Computed values

Compound	Case	Theory	Remark	Result
amorphous ternary oxide containing gallium and zinc in a mole ratio of 1 to 5	Ga atom (bonded to 4 O; 3.95 Å from the defect) at interstitial H (charge +1; as a hydroxyl; nearest metals Zn at 2.6 Å, Zn at 2.6 Å, Zn at 2.7 Å, Zn at 3.1 Å and Ga at 3.4 Å)	r²SCAN	such values missed their lab check; a learned potential made the glass; includes a lasting rearrangement of the glass; the sign means little, as η is near 1	⁷¹Ga quadrupolar coupling constant C_Q -14.7 MHz; asymmetry η_Q of the quadrupole coupling tensor 0.97
hydroxylated wurtzite ZnO(0001), with 5.6 bridging OH per nm²	surface Zn atom (bonded to 4 O; 1.3 Å below the adsorbate-free surface's top heavy atom; one of 2 alike) beside the adsorbed product of the step O-ZnMe* + H2O → O-Zn(OH)* + CH4 (earlier: ZnMe2 binds at O-H and loses Me as CH4), coverage 0.92 per nm²	PBEsol ΔSCF on r2SCAN+rVV10 geometries	its lab check passed, but had no case like this; the slab has an unscreened polarization field; the slab's own field lowers the top's lines by roughly 0.2 eV against the substrate's; its calibration, in a metal, may not carry over; the product may have lower forms	Zn 2p3/2 binding energy (referenced to the vacuum level of the adsorbate-free surface, calibrated to one measured line) 1024.36 eV
the reaction ScCp2Cl* → ScCp2* + Cl* on Al/Sc-terminated Al3Sc(111) precovered with 3.4 CH3CH(CH2)CH3 per nm²	2.03 nm² cell	RPBE//rev-vdW-DF2	the barrier may be too high, as the path starts above the reactants' lowest state	transition-state energy relative to the gas-phase reactant 3.42 eV
bare Si₀.₅Ge₀.₅(100) slab with surface dimers buckled in a p(2 × 2) pattern	C atom (bonded to 2 H and 2 C; one of 2 alike) of intact adsorbed Ru(EtCp)2, adsorbate coverage of 0.82 per nm²	PBEsol ΔSCF on r2SCAN+rVV10 geometries	not checked against measurements; one random arrangement of the alloy; partly dissociated, with a bond stretched by over 18%	core-level C 1s binding-energy shift (relative to C bonded to 2 H and 2 C in gaseous Ru(EtCp)2) -0.48 eV
H-decorated As vacancy near the Al₂O₃ interface on the As-terminated In₀.₅Ga₀.₅As(001) surface	1.1 Å into the In₀.₅Ga₀.₅As from its upper (001) interface with Al₂O₃, arsenic-terminated (interface 1)	HSE	one site in one model; one charge is only metastable; its depth differs with its charge; this method missed its lab check	(+2/0) charge transition level above the VBM of In₀.₅Ga₀.₅As 0.77 eV; (+1/0) charge transition level above the VBM of In₀.₅Ga₀.₅As 0.77 eV
•N≡Ga2Al dangling bond with an added F, near the interface of Si₃N₄ on polar-face Al₀.₂₅Ga₀.₇₅N	1.1 Å deep in Al₀.₂₅Ga₀.₇₅N, interface 2, N-face (0001̄) Al₀.₂₅Ga₀.₇₅N/Si₃N₄	TASK	one site in one model; one charge is only metastable; a lower structure may be missing; a nearby site is lower; a lower state of another sort isn't counted; involves a charge at which the stack's own anions bond to each other; the carrier is trapped on other atoms nearby; the same calculation in HSE06 missed its lab check	(+3/+2) charge transition level above the VBM of Al₀.₂₅Ga₀.₇₅N -1.25 eV
the reaction RhCl(CO)2* → Rh(CO)2* + Cl* on Si-terminated MnP-type RhSi(011) (axes b < a < c) precovered with 12.6 Si per nm²	1.58 nm² cell	harmonic transition-state theory on optB88-vdW//rev-vdW-DF2	the same calculation in rev-vdW-DF2 missed its lab check on clean surfaces' barriers; the saddle has no imaginary mode on a rigid slab; the search may have missed a lower arrangement of the layer; the saddle is mainly another motion than the bond's breaking; may be too fast, as any rise to the separated fragments isn't counted	log10 of the reactive sticking probability at 300 °C 0.0
Li/Al co-substituted ZnO in the layered hexagonal phase, kept flat, with cation-site fractions of 25% and 25%, respectively	stress-free, Zn₂₄Li₁₂Al₁₂O₄₈ SQS supercell, one configuration	r2SCAN+rVV10	not checked against measurements	energy difference from the wurtzite phase, E − E_wurtzite 55.1 meV per formula unit